DFT results

With r²SCAN on HSE06 geometries, we obtain for Ni on Al's site in wurtzite AlN (space group P63mc) (charge +1, spin 1, about C3v symmetry, nucleus: Ni with 4 N at 1.89 to 1.93 Å, part of the defect and with the most spin) (remark: not checked against measurements; may be spin-contaminated) a ⁶¹Ni quadrupole coupling constant of 33.1 MHz.